Simulation summary

Q: What does r2SCAN meta-GGA give for YbBi2O4Cl [P4/mmm] (at 300 K)?
A: The frequency at 50% cumulative lattice thermal conductivity for 100 nm grains is 75 cm⁻¹ and the frequency at 90% cumulative lattice thermal conductivity for 100 nm grains is 331 cm⁻¹.

Q: What does r2SCAN+rVV10 and r2SCAN give for GaS [P6̄m2, hexagonal]?
A: The largest thickness-shear coupling k² is 0.5 %, the maximum effective transverse piezoelectric coefficient e31,f is 0.18 C/m² and the largest energy harvesting figure of merit e31,f²/ε is 0.4 GPa.

Q: What does HSE06 + SOC give for electrons in Ge2OF5 [C2/m]?
A: The (PF/τ)_max (300 K) is 3.2 ×10¹⁰ W/(m K² s), the (PF/τ)_max (600 K) is 8.7 ×10¹⁰ W/(m K² s) and the (PF/τ)_max (900 K) is 15 ×10¹⁰ W/(m K² s).

Q: What does r2SCAN+U give for SrMnO(BO3) [Pnma] (at 600 K)?
A: The median free path of the heat carriers is 9.5 nm, the κ-weighted median phonon speed is 2.8 km s⁻¹ and the median heat-carrier lifetime is 2.9 ps.

Task: estimate the r2SCAN meta-GGA result for AuOF [R3̄, rhombohedral].
Answer: average phonon frequency of the Au atoms 154 cm⁻¹, average phonon frequency of the O atoms 537 cm⁻¹ and average phonon frequency of the F atoms 282 cm⁻¹

Task: estimate the r2SCAN+U result for CaMnRuO6 [P312] (at 300 K).
Answer: frequency at 50% cumulative lattice thermal conductivity for 100 nm grains 87 cm⁻¹ and frequency at 90% cumulative lattice thermal conductivity for 100 nm grains 209 cm⁻¹

Q: What does r2SCAN meta-GGA give for Tb3CuSnS7 [P63]?
A: The refractive index n⊥ for polarisation normal to c is 2.677 and the refractive index for light polarized along the c axis is 2.654.

Task: estimate the r2SCAN+U result for U(PO₄)Cl [Cmcm, orthorhombic].
Answer: u_rms(U) along a at 298 K 0.076 angstrom, square root of the b-axis mean-square displacement of U at 298 K 0.072 angstrom, u_rms of U along c at 298 K 0.069 angstrom, u_rms(P) along a at 298 K 0.081 angstrom, square root of the b-axis mean-square displacement of P at 298 K 0.067 angstrom and u_rms of P along c at 298 K 0.076 angstrom